First-principles data

At the MACE-MPA-0 (machine-learned potential) level, ScAl2N3 (scandium aluminum nitride) in P63mc (+2.25% shear deformation between [1-100] and [11-20]) shows a ΔE vs. the undeformed cell of 1.731 meV/atom and a shearing stress (τ) of 2.069 GPa. According to PBE, a freestanding sheet of CdCl2 (cadmium chloride) (under an in-plane biaxial strain of -0.8%) has a ΔE vs. the undeformed cell of 0.676 meV/atom and a mean in-plane 2D stress (positive = tensile) of -0.314 N/m.